Computed values

Compound	Symmetry	Functional	ΔH_f [eV per atom]
orthorhombic BeHfO3	Pnma	DFT-HSE06	-3.1
monoclinic Fe7V3O16	Cm	r2SCAN+U	-1.9